Compound; Space group; System; Theory; Remark; Result
CsPO2H2(100) surface; No. 62; 12.7 Å thin film; sX-LDA; -; calculated smallest direct gap 5.941 eV
TlGeVCl6; P312; neutral O interstitial, 27-atom cell; r2SCAN; -; "calculated widest gap near the Fermi level 0.866 eV; calculated gap between filled and empty levels 0.338 eV"
Ti2Au; I4/mmm; neutral Au vacancy, 27-atom cell, Ti-rich; PBEsol; -; defect formation energy 1.0 eV
SrCuNiF6(100) surface; No. 5; 10.8 Å thin film; r2SCAN+rVV10; -; ionization energy 6.6 eV
Ga4NP2As; No. 8; -; LDA; doubtful: it includes the strain energy of another functional's geometry; energy of formation -0.3 eV/atom
Pd13B2; No. 2; -; r2SCAN+SOC; -; density of states within about 0.4 eV of the Fermi level 0.921 states/eV per atom
Sc2AgGa(110) surface; No. 123; 7.0 Å thin film; PBEsol; -; density of states within about 0.2 eV of the Fermi level 1.063 states/eV per atom
MgNb2Ir2; No. 127; substitutional Hf on the Nb site, site fraction 1/12; PET-OMat-S (machine-learned potential); -; substitution energy -0.7 eV